Calculated properties

* clean palladium (111) surface, ordered monolayer of the phosphonic acid C6H7O3P (R-PO(OH)2 → RPO3H* + ½ H2, R = phenyl), 5.09 molecules per nm², 2 per cell: BEEF-vdW on rev-vdW-DF2 geometries (remark: not checked against measurements; r2SCAN+rVV10's magnetism here may be an artefact; without spin, though the layer may be magnetic) reaction energy per molecule relative to the uncoated surface and gas-phase molecules (negative = favorable) -0.38 eV
* non-crystalline HfAl$_{2}$O$_{5}$, reaction Hf-O + NH3 → Hf-NH2 + H-O of one molecule with one Hf-O bond, at one 1.95 Å bond picked for a low transition state, with the attacked Hf bonded to 6 O, and the leaving O to 1 Al and 1 Hf at an angle of 161° to the bond: PBE0-D3(BJ) on r2SCAN+rVV10 geometries (remark: not checked against measurements; a learned potential made the glass; other bonds change too; the search is unsure in glasses with a metal; includes a lasting rearrangement of the glass) energy of the molecular precursor state relative to the gas-phase molecule plus the empty glass 0.76 eV
* gaseous CH2ClI, name: chloroiodomethane: binary-encounter-Bethe (BEB) theory on G0W0 levels//ωB97X-D3(BJ) (remark: not checked against measurements) 12 eV total electron ionisation (EI) cross-section 0.870 Å², 15 eV total electron ionisation (EI) cross-section 2.65 Å², 20 eV total electron ionisation (EI) cross-section 5.45 Å², 30 eV total electron ionisation (EI) cross-section 9.03 Å², 50 eV total electron ionisation (EI) cross-section 11.4 Å², 70 eV total electron ionisation (EI) cross-section 11.6 Å²
* aqueous-phase Ti(OSiH$_{3}$)$_{2}$(OH)-OSiH$_{3}$, before any attack on the bond shown by the dash: ωB97M-V/SMD//B3LYP-D4 Ti–O(leaving group) Wiberg bond index 0.95, partial charge on the central Ti from IAO population analysis 1.52 e, partial charge on the leaving oxygen from intrinsic atomic orbital analysis -0.88 e, highest occupied molecular orbital (HOMO) energy -10.796 eV, lowest unoccupied MO energy (orbital may be spatially diffuse) 0.553 eV
* monoclinic hafnium dioxide (No. 14), defect pair of Ta replacing Hf and Mg replacing Hf, charge -2, spin 1/2, about C1 symmetry, nucleus: O with 1 Hf at 1.97 Å, 1 Ta at 1.99 Å and 1 Mg at 2.15 Å, 1.99 Å from the atom with the most spin: r2SCAN on HSE06 geometries e²qQ/h for ¹⁷O -1.63 MHz, atomic spin population (Voronoi partitioning) 0.038 electrons
* 4H-SiC (P63mc), As on Si's site next to C on Si's site, 4H polytype, charge +1, on the Si site with 4 C at 1.88 to 1.89 Å, atom: C with 4 C at 1.67 to 1.68 Å, part of the defect: HSE06 ΔSCF on r2SCAN geometries (remark: such values missed their lab check) C 1s core-level binding energy shift relative to the average over C sites in the perfect crystal 3.97 eV
* amorphous Ga-Zn mixed oxide with a molar Ga-to-Zn ratio of 1:2, O atom (bonded to 1 Ga and 3 Zn at 1.86 to 2.05 Å), defect-free, quenched sample 6: r2SCAN with semicore states (remark: such values missed their lab check; a learned potential made the glass) ¹⁷O quadrupole coupling constant (C_Q) -3.16 MHz
* bare amorphous Al2O3, F atom (bonded to Al of the surface) of reacted WF6 (split into F5W (on Al and O) and F (on Al)), coverage 0.90 per nm²: r2SCAN+rVV10 (remark: one small patch, and a learned potential made the glass; other products may be lower) F(adsorbate)-Al(surface) bond distance 1.71 Å, height above the topmost non-hydrogen atom of the adsorbate-free surface -0.3 Å
* gas-phase dissociative electron attachment e⁻ + MnCp(CO)(CNMe) → Mn(CO)(CNMe)⁻ + Cp, CNMe: methyl isocyanide: ωB97M-V//ωB97X-D3(BJ) (remark: not checked against measurements; a ground state's spin is unsure; spin-contaminated) reaction threshold energy from thermochemistry at 0 K 2.89 eV
* rutile (titania), Tc replacing Ti, charge +2, spin 1/2, about C2 symmetry, nucleus: Ti with 6 O at 1.87 to 2.04 Å, 3.04 Å from the atom with the most spin, mean of 2 alike: DD-PBE0 on HSE06 geometries (remark: hardly checked against measurements for such a metal) isotropic HFCC of titanium-47 -11.3 MHz, dipolar hyperfine constant T for ⁴⁷Ti (A∥ = a$_{iso}$ + 2T) -1.14 MHz
* gas-phase ligand-exchange reaction TaBr$_{5}$ + BCl$_{3}$ → TaBr$_{4}$Cl + BBrCl$_{2}$: PW6B95-D3(BJ)//ωB97X-D3(BJ) (remark: not checked against measurements) ΔH$_{rxn}$ at 298 K 10.4 kJ mol⁻¹
* interstitial O near the interface of SiO2 on the polar faces of 4H-SiC (model 3), 0.7 Å into the amorphous SiO2 from interface 1, the Si face, (0001), of 4H-SiC against SiO2, bonded to 1 C + 1 Si at charge +2, bonded to 2 Si at charge -2: HSE06 (remark: one site in one model) net spin magnetic moment in charge state -2 0.00 μB, shortest bond distance from the O atom, to a neighbouring Si, charge state -2 1.616 Å, Q(O) from IAO analysis, charge state -2 -0.95 e